Compound, Symmetry, System, Theory, Remark, Result
MgPt2Ga, P4/mmm, -, PET-OMat-S (machine-learned potential), -, elastic stiffness constant C44 58.49 GPa; VRH Poisson's ratio 0.324; polycrystalline longitudinal sound velocity 4.157 km/s; polycrystalline transverse sound velocity 2.123 km/s; θ_D from the mean sound velocity 284.8 K
TiWZn4, No. 123, -, HSE, -, elastic stiffness constant C33 171.8 GPa; elastic stiffness constant C44 99.05 GPa; VRH Poisson's ratio 0.296; polycrystalline longitudinal sound velocity 4.716 km/s; polycrystalline transverse sound velocity 2.537 km/s; θ_D from the mean sound velocity 343.1 K
MnCo2Bi, No. 71, -, HSE, -, calculated band-gap energy 0.00 eV
H2As2ZrO6, P-3m1, -, OFR2, -, electron effective mass 0.71 m0
FeCo2PdN, No. 123, strained +3.38% in shear between [110] and [001], HSE, -, lowest optical phonon frequency at Γ (imaginary shown as negative) 151.7 cm^-1
chalcopyrite cadmium silicon phosphide, -, under uniaxial strain of +0.5% in the [100] direction, N12, -, strain energy E_s 0.106 meV/atom; tension-positive uniaxial stress 0.426 GPa
MgLuNO, P4/mmm, -, r²SCAN+rVV10, -, formation energy -2.49 eV per atom
W4Si3Ge5, No. 44, under an applied pressure of 5 GPa, GGA-PBEsol, -, calculated band-gap energy 0.00 eV
CdZn3GeO6, R3m, on the lattice of CdZn3SnO6, SevenNet-0+D3(BJ) (machine-learned potential), -, lowest optical phonon frequency at Γ (imaginary shown as negative) 43.22 cm^-1
HfSc3In4, No. 139, -, r²SCAN, -, density 7.301 g/cm3; ⟨d_NN⟩ 3.120 Å; unit-cell parameter a 6.389 Å; cell length c 8.609 Å; mean bond length between the Hf site and its 12 nearest neighbours 3.145 Å
2H delafossite silver aluminum oxide, -, ε_biax = +1.5% in the (11-20) plane, GGA-PBEsol, -, lowest optical phonon frequency at Γ (imaginary shown as negative) 58.81 cm^-1; mean clamped-ion dielectric constant 6.062; n_∞ (orientational average) 2.462
In4GaP3Bi2, No. 44, -, HSE, doubtful: it includes the strain energy of another functional's geometry, formation energy -0.16 eV per atom
KCa2InBr6, No. 146, -, MACE-MPA-0 (machine-learned potential), -, V/N 36.2 A^3/atom
Ni5AlAs, No. 123, -, PBEsol+DMFT, -, largest paramagnetic-state d-shell local moment at long times 0.018 μ_B; maximum equal-time d-shell moment 0.990 μ_B; mass enhancement m*/m 1.340
CsRb2KH4, No. 65, -, revPBE0, -, lowest optical phonon frequency at Γ (imaginary shown as negative) 40.75 cm^-1
MgCuGaSe3, No. 8, -, r²SCAN, -, formation energy -0.84 eV per atom
AgPt7Ge2, No. 8, -, GGA-PBEsol, -, G_H 55.86 GPa; VRH Young's modulus 153.9 GPa; VRH Poisson's ratio 0.378; polycrystalline longitudinal sound velocity 4.117 km/s; polycrystalline transverse sound velocity 1.826 km/s; θ_D from the mean sound velocity 243.2 K
ScZrCoZn, No. 99, -, GGA-PBEsol, -, elastic stiffness constant C12 88.01 GPa; elastic stiffness constant C13 90.51 GPa; elastic stiffness constant C33 146.8 GPa; elastic stiffness constant C44 47.32 GPa; max. atomic spin moment m_s 0.665 μ_B; VRH Poisson's ratio 0.328
WMoIrCo, No. 47, ε_biax = +2.4% in the (001) plane, optPBE-vdW, -, V/N 14.7 A^3/atom
K4NiSb2S8, No. 2, -, GGA-PBEsol, doubtful, m_h* (harmonic average over directions) 3.145 m0
CdZnO2, No. 194, -, PBEsol+U, -, lowest optical phonon frequency at Γ (imaginary shown as negative) -29.22 cm^-1
MoPdNi2Ge2, P4mm, -1% uniaxial strain along [001], HSE, -, density of states N(E) averaged over approximately E_F ± 0.2 eV 0.490 states/eV per atom; strain energy E_s 0.816 meV/atom; tension-positive uniaxial stress -1.958 GPa
L12 Ni3Co, -, ε_biax = +0.8% in the (001) plane, PBEsol+DMFT, -, largest paramagnetic-state d-shell local moment at long times 1.402 μ_B; maximum equal-time d-shell moment 1.792 μ_B; mass enhancement m*/m 2.986
Zr4TiMoN6, No. 156, -, SevenNet-0 (machine-learned potential), -, bulk modulus 240 GPa